GeSiO₄ (space group P2₁/c, no. 14), -0.5% uniaxial strain along [100] by LDA -> theoretical smallest direct gap 2.782 eV
Hf2ZrC2N (space group P3m1) by r2SCAN+rVV10 -> density of states within about 0.2 eV of the Fermi level 0.153 states/eV per atom